Simulation summary

* Os⁺ + Br + 2e⁻ channel of gas-phase OsBr electron ionization: PBE0-D3(BJ)//ωB97X-D3(BJ) (remark: not checked against measurements; includes a large, rough spin-orbit shift) thermochemical threshold E<sub>th</sub>(0 K) 11.37 eV
* amorphous InGaZnO<sub>4</sub> cooled from the melt at 3 K/ps, O atom (bonded to 1 In, 1 Ga and 2 Zn; 2.88 Å from the defect) at an O vacancy (charge +2; the missing O was bonded to 1 In, 1 Ga and 2 Zn; nearest metals Zn at 2.1 Å, Zn at 2.3 Å, In at 2.5 Å, Zn at 3.0 Å and Ga at 3.1 Å): r2SCAN (remark: such values missed their lab check; a learned potential made the glass; includes a lasting rearrangement of the glass; the sign means little, as η is near 1) nuclear quadrupole coupling constant C_Q of ¹⁷O -1.91 MHz, electric field gradient asymmetry parameter 0.93
* tetragonal YRh<sub>2</sub>Si<sub>2</sub> [No. 139]: r2SCAN (remark: not checked against measurements) Y s-state weight in the summed PDOS at E<sub>F</sub> 1 %, Y p-orbital share of the PDOS at E<sub>F</sub> 1 %, Y d-orbital share of the PDOS at E<sub>F</sub> 31 %, Si s-state weight in the summed PDOS at E<sub>F</sub> 2 %, Si p-orbital share of the PDOS at E<sub>F</sub> 22 %, Si d-orbital share of the PDOS at E<sub>F</sub> 2 %
* tetragonal WSi<sub>2</sub> (tungsten silicide) [No. 139], Li incorporated on the Si sublattice (Li<sub>Si</sub>), rich limits from the elemental reference phases or the onset of spontaneous vacancy formation, neglecting secondary compound phases: r2SCAN (remark: not checked against measurements; may not be converged with the cell's size) heat of solution of bulk lithium at the W-rich limit 0.22 eV, heat of solution of bulk lithium at the Si-rich limit 0.69 eV
* the reaction COH* → CO* + H* on Ru(10-11): harmonic transition-state theory on r2SCAN+rVV10//rev-vdW-DF2 (remark: the same calculation in rev-vdW-DF2 missed its lab check on barriers) log10(k<sub>1</sub>/s⁻¹), forward step, T = 200 °C 4.1, log10(k<sub>1</sub>/s⁻¹), forward step, T = 300 °C 5.7, log10(k<sub>1</sub>/s⁻¹), forward step, T = 400 °C 6.8, log₁₀(k_−1/s⁻¹), reverse step, per site with θ = 1 for each reacting adsorbate, T = 300 °C -0.9
* α-quartz SiO2 [P3221], Ga on Si's site next to N on O's site, charge 0, spin 1, about C1 symmetry, nucleus: O with 2 Si at 1.59 to 1.62 Å, 2.63 Å from the atom with the most spin: HSE06 isotropic part of the ¹⁷O hyperfine tensor -8.20 MHz, oxygen-17 anisotropic hyperfine constant b, defined by A∥ = a + 2b -2.62 MHz, nuclear quadrupole coupling constant of ¹⁷O -5.14 MHz, asymmetry parameter η 0.19, net unpaired spin inside the atomic Voronoi polyhedron 0.032 electrons, s contribution to the site's PAW-sphere spin magnetisation 0.002 electrons
* gaseous [(CuBr)2]⁺, doublet, cation of: copper monobromide dimer: ωB97X-D3(BJ) harmonic vibrational wavenumber (mode 1 of 6, in increasing order) 43 cm^-1, harmonic vibrational wavenumber (mode 2 of 6, in increasing order) 115 cm^-1, harmonic vibrational wavenumber (mode 3 of 6, in increasing order) 172 cm^-1, harmonic vibrational wavenumber (mode 4 of 6, in increasing order) 222 cm^-1, harmonic vibrational wavenumber (mode 5 of 6, in increasing order) 264 cm^-1, harmonic vibrational wavenumber (mode 6 of 6, in increasing order) 280 cm^-1
* H-terminated Si<sub>0.5</sub>Ge<sub>0.5</sub>(100)-(2×1) (one H per dimer atom), Br atom (bonded to Si of the surface) of reacted Br2 (split into Br (on Ge) and Br (on Si)), adsorbed at a surface density of 0.82 × 10¹⁴ per cm²: r2SCAN ΔSCF on r2SCAN+rVV10 geometries (remark: its lab check passed, but had no case like this; one random arrangement of the alloy; other products may be lower) Br 3d5/2 binding energy (referenced to the vacuum level of the adsorbate-free surface, calibrated to one measured line) 74.03 eV